{"formula": "AlCl adsorbed on hydroxylated α-cristobalite SiO₂(101) with 4.9 single Si–OH groups per nm²", "case": "molecular adsorbate, areal density 0.61 nm⁻²", "xc": "r2SCAN+rVV10", "remark": "at best metastable, as a reacted form is lower in r2SCAN+rVV10", "E_def,surf [eV]": 0.25, "adsorbate preparation energy [eV]": 0.04, "interaction energy of the deformed adsorbate and surface [eV]": -1.03, "nonlocal vdW term of the adsorption energy [eV]": -0.15, "zero-point vibrational energy difference upon adsorption [eV]": 0.03, "highest harmonic vibrational frequency of the adsorbate [1/cm]": 412}
{"formula": "SiHMe3 adsorbed on fluorinated monoclinic HfO2(-111), with 18.3 F per nm²", "case": "coverage 0.76 per nm², intact", "xc": "r2SCAN+rVV10", "remark": "the surface is metastable, as it has a lower form; a bond of the surface opens", "E_def,surf [eV]": 0.31, "adsorbate preparation energy [eV]": 0.09, "interaction energy of the deformed adsorbate and surface [eV]": -1.24, "nonlocal vdW term of the adsorption energy [eV]": -0.39}